Calculated properties

α-aluminium oxide [R-3c, #167], yttrium–vacancy complex (Y_Al–Va_Al), charge 0, spin 1/2, about C1 symmetry, nucleus: Al with 6 O at 1.86 to 1.97 Å, part of the defect, 3.64 Å from the atom with the most spin by DD-PBE0 on HSE06 geometries (remark: a lower, rearranged state exists; the isotropic part lacks core polarization) => ²⁷Al isotropic hyperfine coupling constant -0.40 MHz, ²⁷Al anisotropic hyperfine constant b (A∥ = a + 2b) 0.40 MHz